{"formula": "Ba6Bi2PSe", "sg": "P2_1/c", "xc": "r2SCAN+rVV10", "net magnetization [μB per atom]": 0.10}